Calculated properties

Crystal; Space group; Case; Functional; Remark; Result
TiCuZnGe; Pmmm; -; HSE06; -; "DOS within ~0.2 eV of EF 0.259 states/eV per atom; average band velocity magnitude at EF 7.450 10⁵ m/s; GH 72.39 GPa; modulus of elasticity (Hill average) 182.1 GPa; Poisson's ratio (Hill) 0.258; longitudinal acoustic velocity (polycrystalline average) 5.534 km s⁻¹"
Sc3Ru2Pt; P4/mmm; -; r2SCAN; -; "DOS within ~0.2 eV of EF 0.396 states/eV per atom; ħω_p,c 4.990 eV; (ρλ)_avg over directions 14.06 10⁻¹⁶ Ω m²; bulk resistivity × MFP, basal plane 13.75 10⁻¹⁶ Ω m²; (ρλ)_c 14.74 10⁻¹⁶ Ω m²"
LaIrSiP; P4/nmm; -; LDA; -; DOS within ~0.2 eV of EF 0.361 states/eV per atom
Ba5Mg; P4/mmm; -; PBEsol; -; "DOS within ~0.2 eV of EF 1.649 states/eV per atom; GH 6.41 GPa; modulus of elasticity (Hill average) 15.71 GPa; elastic tensor component C11 20.45 GPa; elastic tensor component C12 2.97 GPa; elastic tensor component C13 7.50 GPa"
AgCu5; P4/mmm; +1.5% uniaxial strain along [110]; SCAN+rVV10; -; "DOS within ~0.2 eV of EF 0.286 states/eV per atom; strain energy 0.401 meV atom⁻¹; σ (uniaxial, tension positive) 0.228 GPa"
Zr2InN; P63/mmc; +1.5% uniaxial strain along [0001]; r2SCAN; -; "DOS within ~0.2 eV of EF 0.398 states/eV per atom; strain energy 2.183 meV atom⁻¹; σ (uniaxial, tension positive) 2.622 GPa"
kotulskite (PdTe); -; +1% biaxial strain in the (0001) plane, other dimensions held; WC; -; "DOS within ~0.2 eV of EF 0.533 states/eV per atom; average band velocity magnitude at EF 5.666 10⁵ m/s"
LaPd2B2C; I4/mmm; -; r2SCAN; -; "DOS within ~0.2 eV of EF 0.336 states/eV per atom; orientationally averaged unscreened plasma frequency 4.758 eV; Drude ħω_p (ab-plane component) 5.006 eV; ħω_p,c 4.216 eV; (ρλ)_avg over directions 13.47 10⁻¹⁶ Ω m²; bulk resistivity × MFP, basal plane 11.77 10⁻¹⁶ Ω m²"
L12-ordered Au3Cu; -; +2% biaxial strain in the (110) plane; LDA; doubtful: the k-mesh, or the interpolation on it, may be too coarse; "DOS within ~0.2 eV of EF 0.311 states/eV per atom; average band velocity magnitude at EF 8.276 10⁵ m/s"
ZnSbTe; Pmn21; -; PBEsol; -; "DOS within ~0.2 eV of EF 0.387 states/eV per atom; GH 16.31 GPa; modulus of elasticity (Hill average) 44.33 GPa; orientationally averaged unscreened plasma frequency 4.407 eV; (ρλ)_avg over directions 18.52 10⁻¹⁶ Ω m²; Poisson's ratio (Hill) 0.359"
VZr2TiN4; Cmmm; -; PBEsol; -; "DOS within ~0.2 eV of EF 0.435 states/eV per atom; spin polarization near EF -6.08 %; GH 171.2 GPa; modulus of elasticity (Hill average) 423.3 GPa; largest atomic spin magnetic moment 1.021 Bohr magnetons; Poisson's ratio (Hill) 0.236"
Sb3Se2; R-3m; -1.2% biaxial strain in the (0001) plane; r2SCAN+SOC; -; "DOS within ~0.2 eV of EF 0.582 states/eV per atom; strain energy 1.649 meV atom⁻¹; average of the two in-plane principal stresses (tension taken as positive) -0.751 GPa"
IrGaAl2; Cmcm; -; HSE06; -; DOS within ~0.2 eV of EF 0.156 states/eV per atom
ordered SrRu2Si1.5Ge0.5; Amm2; at 10 GPa; r2SCAN; -; DOS within ~0.2 eV of EF 0.332 states/eV per atom
NbIr4; I4/m; -; HSE06; -; "DOS within ~0.2 eV of EF 0.567 states/eV per atom; GH 199.3 GPa; modulus of elasticity (Hill average) 502.1 GPa; elastic tensor component C11 590.5 GPa; elastic tensor component C12 203.0 GPa; elastic tensor component C13 251.8 GPa"
TiRh4Pt; F-43m; -; HSE06; -; DOS within ~0.2 eV of EF 0.816 states/eV per atom